Calculated properties

r2SCAN+D3(BJ) run on In1 Sb2 Te4, two-dimensional crystal (remark: doubtful) finished: density of states within about 0.2 eV of the Fermi energy = 0.495 states/eV per atom
DFT-LDA run on iron dichloride, two-dimensional crystal, bilayer, 0° twist, Cl atop Cl finished: density of states within about 0.2 eV of the Fermi energy = 0.891 states/eV per atom, spin polarisation in the vicinity of the Fermi level = -100 %, maximum local spin moment = 3.539 Bohr magnetons
HSE06 hybrid DFT run on Mn2SSe2, sheet, two layers, parallel, Se over Se finished: density of states within about 0.2 eV of the Fermi energy = 0.209 states/eV per atom, spin polarisation in the vicinity of the Fermi level = 100 %, maximum local spin moment = 4.215 Bohr magnetons
rVV10 run on Ti2PSe2, sheet finished: density of states within about 0.2 eV of the Fermi energy = 0.425 states/eV per atom
DFT-LDA run on nickel monotelluride, two-dimensional crystal, bilayer, one layer rotated by 180°, Te directly above Ni finished: density of states within about 0.2 eV of the Fermi energy = 0.847 states/eV per atom
r2SCAN+rVV10 run on PbSnSe2 (lead tin selenide), two-dimensional crystal, bilayer, parallel stacking, Pb over Sn finished: density of states within about 0.2 eV of the Fermi energy = 0.283 states/eV per atom, bilayer E_bind per unit area = 0.506 J/m²